{"formula": "clean Co(0001) surface", "case": "C atom (bonded to 3 H, and to 2 Co of the surface) of intact adsorbed AlMe2Cl, adsorption density 1.19 nm⁻²", "xc": "PBEsol ΔSCF on r2SCAN+rVV10 geometries", "remark": "not checked against measurements; partly dissociated, with a bond stretched by over 18%; at best metastable, as a reacted form is lower", "C 1s CLS (reference: C bonded to 3 H and Al in AlMe2Cl gas, WF of the adsorbate-free surface added) [eV]": -0.80}
{"formula": "metal-insulator-metal stack (amorphous SiO2, Ru(0001) electrodes, O excess of 1.1 atoms/nm²)", "case": "Si atom (bonded to 3 O at 1.63 to 1.68 Å and 1 N at 1.65 Å; bonded to the added N; 4.6 Å into the amorphous SiO2 from the electrode's outer plane) at N on O's site (4.4 Å into the amorphous SiO2 from the electrode's outer plane) in a stack", "xc": "r2SCAN ΔSCF", "remark": "atoms' shifts narrowly missed their lab check; one small model of the interface; the frozen core made Si's shifts 12% too large in test molecules", "ΔEB(Si 2p) relative to the same atom in the defect-free system [eV]": -2.65}
{"formula": "zinc blende GaP", "case": "Mg on the Ga site neighboring a vacant P site (MgGa–VP), spin-1/2 center with charge -1, near-Cs symmetry", "xc": "PBEsol on HSE06 geometries", "total spin population on the Ga atoms [electrons]": 0.59, "total spin population on the Mg atoms [electrons]": 0.05, "total spin population on the P atoms [electrons]": 0.36}
{"formula": "gas-phase ligand exchange between Ir(acac)(CO)2 and TiCl4 yielding IrCl(CO)2 and Ti(acac)Cl3", "case": "acac: acetylacetonate", "xc": "transition-state theory with Eckart tunneling on ωB97M-V//ωB97X-D3(BJ)", "remark": "not checked against measurements", "log10 k at 100 °C (high-pressure limit, k in cm³ molecule⁻¹ s⁻¹)": -17.9, "log10 k at 200 °C (high-pressure limit, k in cm³ molecule⁻¹ s⁻¹)": -17.3, "log10 k at 300 °C (high-pressure limit, k in cm³ molecule⁻¹ s⁻¹)": -17.0, "log10 k at 400 °C (high-pressure limit, k in cm³ molecule⁻¹ s⁻¹)": -16.7}
{"formula": "a single B adatom on Rh(110)", "xc": "r2SCAN+rVV10", "remark": "this method missed its lab check on barriers; the slab's magnetism may be an artefact", "lowest hopping diffusion barrier [eV]": 0.453, "activation energy for surface diffusion by hopping, second-lowest-barrier direction [eV]": 1.309}
{"formula": "cubic C", "sg": "Fd-3m, no. 227", "case": "substitutional Sn neighboring the vacancy (SnC–VC), spin magnetic moments of 1 and 2 μB in charge states +1 and 0, respectively", "xc": "DD-r2SCAN + one-dimensional multiphonon theory with HSE06 coupling", "remark": "from an extrapolated curve; other routes probably dominate; such values missed their lab check badly, and real capture can be far faster", "direct NMP hole capture cross section, 300 K, charge state 0 [cm²]": 2.7e-19}
{"formula": "theta-Al2O3", "sg": "C2/m", "case": "N on O's site next to a vacancy of Al, charge -2, spin 1, on the Al site with 4 O at a mean 1.77 Å and the O site with 3 Al at a mean 1.83 Å, about Cs symmetry, nucleus: Al with 6 O at 1.84 to 1.96 Å, part of the defect, 3.53 Å from the atom with the most spin", "xc": "DD-PBE0 on HSE06 geometries", "remark": "the isotropic part lacks core polarization", "a_iso(²⁷Al) [MHz]": -0.17, "b(²⁷Al) = (A∥ − A_iso)/2 [MHz]": 0.45}
{"formula": "pristine InAs(110)", "case": "band of the antisymmetric C-H stretch of CH3 bonded to Si (6 modes per cell) at the reacting site after the step SiMe3(NMe2) → SiMe3* + NMe2*, slab model with a cell area of 1.6 nm²", "xc": "r2SCAN+rVV10", "remark": "the product may have lower forms", "average length of the stretching bonds [Å]": 1.095, "bond-parallel Cartesian force constant k∥ between the two bonded atoms [eV/Å²]": 29.9}